{"formula": "SnS2 (tin disulfide)", "sg": "I41/amd", "case": "N atom occupying a S lattice site (N(S)), 1 in every 16 substituted", "xc": "r2SCAN", "net spin magnetic moment per cell [μ_B]": 0.998}
{"formula": "YScN2", "sg": "C2/m", "case": "(010) facet, 5.0 Å thick", "xc": "PBEsol", "electron affinity χ [eV]": 2.9}
{"formula": "Ti3Nb2CN4", "sg": "Cm", "case": "Ta atom occupying a Nb lattice site (Ta(Nb)) (next to 2 C and 4 N), with 16.7% tantalum", "xc": "vdW-DF-cx", "DOS within ~0.4 eV of EF [states/eV per atom]": 0.397}
{"formula": "matlockite-type BaFCl", "sg": "P4/nmm", "case": "(100) surface, 8.9 Å film", "xc": "PBE", "ionisation energy [eV]": 6.4}
{"formula": "SnSi5", "sg": "P3m1", "case": "(11-20) facet, hydrogen-terminated film, 8.0 Å thick", "xc": "PBE", "slab thickness between the outermost non-H nuclei [Å]": 6.417, "minimum pair distance r_min (H atoms omitted) [Å]": 2.354}
{"formula": "tetragonal WO3", "sg": "P4/ncc", "case": "V substituting for W, 25% V", "xc": "PBE", "calculated widest gap in the density of states around EF [eV]": 0.499, "calculated ε(lowest unoccupied) − ε(highest occupied) [eV]": 0.000, "experiment": "WO3 (P21/c): band gap 2.7 eV (n-type)"}
{"formula": "BiSbTe3", "sg": "P2/m", "case": "sheet, 1 layer", "xc": "PBE+D3", "remark": "doubtful: it includes the strain energy of another functional's geometry", "cleavage energy [J m⁻²]": 0.3}
{"formula": "LiBC5", "sg": "Amm2", "case": "(010) facet, 3.8 Å thick", "xc": "RPBE", "DOS within ~0.2 eV of EF [states/eV per atom]": 0.175}
{"formula": "GeTe", "case": "Ga substituting for Ge in a sheet, 5.56% Ga", "xc": "PBE", "work function Φ [eV]": 4.1}
{"formula": "wurtzite indium nitride", "sg": "P63mc", "case": "(11-20) facet, 7.1 Å thick", "xc": "PBEsol", "γ_surf [J m⁻²]": 1.4}
{"formula": "SnSiO4", "sg": "C2221", "case": "N atom occupying an O lattice site (N(O)) (site 1 of 2), 1 in every 16 substituted", "xc": "PBEsol", "lattice parameter a [Å]": 7.126, "b [Å]": 6.963, "unit cell dimension c [Å]": 7.511, "⟨dNN⟩ at the dopant site [Å]": 1.765, "relative variation of the volume per atom [%]": -4.462}
{"formula": "δ′-niobium nitride", "case": "(10-10) facet, 10.3 Å thick", "xc": "LDA", "remark": "doubtful: it includes the strain energy of another functional's geometry", "γ_surf [J m⁻²]": 2.9}
{"formula": "HfTi2VO8", "sg": "Cm", "xc": "TPSS", "calculated E_gap [eV]": 0.8}
{"formula": "Si4C", "sg": "R3m", "case": "(11-20) facet, 3.5 Å thick", "xc": "PET-OMat-S (machine-learned potential)", "γ_surf [J m⁻²]": 0.7}
{"formula": "Mg5S4Se", "sg": "I-4m2", "case": "P substituting for S (site 2 of 2), 12.5% P", "xc": "r2SCAN", "remark": "doubtful", "net spin magnetic moment per cell [μ_B]": 1}
{"formula": "LaCuOTe (lanthanum copper oxytelluride)", "sg": "P4/nmm", "case": "(100) facet, 4.1 Å thick", "xc": "SevenNet-l3i5 (machine-learned potential)", "γ_surf [J m⁻²]": 0.4}
{"formula": "InLiO", "sg": "P4/mmm", "case": "(110) surface, 10.7 Å film", "xc": "PBE", "work function Φ [eV]": 4.1}
{"formula": "ZrSnSSe3", "sg": "P3m1", "case": "Sb atom occupying a Se lattice site (Sb(Se)) (site 3 of 3), +2.4% equibiaxial strain parallel to (0001), Sb doping level 8.33%", "xc": "LDA", "calculated ε(lowest unoccupied) − ε(highest occupied) [eV]": 0.000}
{"formula": "BiSb3SeTe5", "sg": "Cm", "case": "neutral Se-on-Sb antisite (site 2 of 3), 30-atom cell, from the pure elements", "xc": "rSCAN", "remark": "doubtful: it includes the strain energy of another functional's geometry", "energy of formation [eV]": 1.4}
{"formula": "MgZnO2", "sg": "R-3m", "case": "(10-10) facet, 5.2 Å thick", "xc": "HSE06+D3(BJ)", "ionisation energy [eV]": 4.8}
{"formula": "Li2AgGe", "sg": "Fm-3m", "case": "(110) facet, 8.7 Å thick", "xc": "rev-vdW-DF2", "remark": "doubtful: it includes the strain energy of another functional's geometry", "γ_surf [J m⁻²]": 0.7}
{"formula": "SnPb2S3", "sg": "Immm", "case": "(001) facet, 12.4 Å thick", "xc": "PBEsol", "average nearest-neighbor distance [Å]": 2.723, "film thickness (nucleus to nucleus) [Å]": 10.44, "shortest interatomic contact [Å]": 2.676}
{"formula": "GaSe", "case": "Hg substituting for Ga in a sheet, under -1% of biaxial strain in its plane, 5.56% Hg", "xc": "PBE+D3(BJ)", "remark": "doubtful", "work function Φ [eV]": 5.7}
{"formula": "ZrGeSi", "sg": "F222", "case": "(110) facet, 8.9 Å thick", "xc": "LDA", "DOS within ~0.4 eV of EF [states/eV per atom]": 0.559}